* α-Al2O3 [No. 167], Se(O), charge 0, atom: Al with 5 O at 1.77 to 2.12 Å and 1 Se at 2.15 Å, 2.2 Å from the defect: r2SCAN ΔSCF (remark: such values missed their lab check, which had only other elements) ΔEB(Al 2p) relative to the perfect crystal -0.53 eV, Al 2p BE shift due to initial-state effects, relative to the perfect lattice -0.26 eV, final-state contribution to the Al 2p core-level shift relative to the perfect crystal -0.27 eV
* AlN, Hg(Al), charge -1, atom: Al with 4 N at 1.83 to 1.91 Å, 3.1 Å from the defect: r2SCAN ΔSCF (remark: such values missed their lab check, which had only other elements) ΔEB(Al 2p) relative to the perfect crystal -0.66 eV, Al 2p BE shift due to initial-state effects, relative to the perfect lattice -0.64 eV, final-state contribution to the Al 2p core-level shift relative to the perfect crystal -0.02 eV